Simulation summary

RuW$_{3}$NbC$_{5}$ in P3m1, No. 156 | PET-OMat-S (machine-learned potential) | K$_{0}$: 337 GPa
Hg7S5Se2 in R3m | Stillinger-Weber (force field) | K$_{0}$: 63 GPa
ordered Sn$_{0.25}$Si$_{0.375}$Ge$_{0.375}$ in Pm, No. 6 | GGA-PBEsol | K$_{0}$: 66 GPa
ordered Sc$_{0.6}$In$_{0.4}$N in Immm, No. 71 | r²SCAN | K$_{0}$: 201 GPa
NbHf in P2$_{1}$/m, No. 11 | HSEsol | K$_{0}$: 134 GPa
ordered Cd$_{0.2}$Mg$_{0.8}$Se$_{0.8}$Te$_{0.2}$ in Imm2, No. 44 | PET-OMat-S (machine-learned potential) | K$_{0}$: 42 GPa
ScAuIn in F-43m | PET-OMAD-S (machine-learned potential) | K$_{0}$: 89 GPa
Cu$_{2}$TlCsCl$_{4}$ in I222, No. 23 | GGA-PBEsol | K$_{0}$: 10 GPa
Y$_{4}$Lu in I4/m, No. 87 | GGA-PBEsol | K$_{0}$: 43 GPa
AlAgMg$_{4}$ in I422, No. 97 | GGA-PBEsol | K$_{0}$: 53 GPa
WLaN$_{3}$ in Cmcm, No. 63 | GGA-PBEsol | K$_{0}$: 138 GPa
Mo$_{6}$Ti in R-3m, No. 166 | PET-OMat-S (machine-learned potential) | K$_{0}$: 230 GPa
Cu2PbS2Se in Imm2 | PET-MAD-S 1.6 (machine-learned potential) | K$_{0}$: 63 GPa
ordered YClI$_{1.5}$Br$_{0.5}$ in P1, No. 1 | rVV10 | K$_{0}$: 11 GPa
Zr$_{2}$ScAl in P4mm, No. 99 | MACE-MPA-0 (machine-learned potential) | K$_{0}$: 86 GPa
Mo$_{2}$Ti$_{2}$N$_{3}$ in C2/m, No. 12 | GGA-PBEsol | K$_{0}$: 232 GPa
CuRh$_{3}$ in P4/mmm, No. 123 | MACE-MPA-0 (machine-learned potential) | K$_{0}$: 216 GPa
RhGe$_{2}$ in I4/mcm, No. 140 | optB88-vdW | K$_{0}$: 119 GPa
ScGaAl2N4 in Cm | GGA-PBEsol | K$_{0}$: 179 GPa
Sn$_{2}$TeSe$_{6}$ in P-31m, No. 162 | HSE06+D3(BJ) | K$_{0}$: 38 GPa
AlWNbTi in P4mm, No. 99 | GGA-PBEsol | K$_{0}$: 171 GPa
Cs$_{4}$IF$_{3}$ in Pm-3m, No. 221 | GGA-PBEsol | K$_{0}$: 15 GPa
KBrCl$_{2}$ in R-3m, No. 166 | PET-MAD-S 1.6 (machine-learned potential) | K$_{0}$: 15 GPa
In$_{5}$NAs$_{3}$Sb in R3m, No. 160 | GGA-PBEsol | K$_{0}$: 57 GPa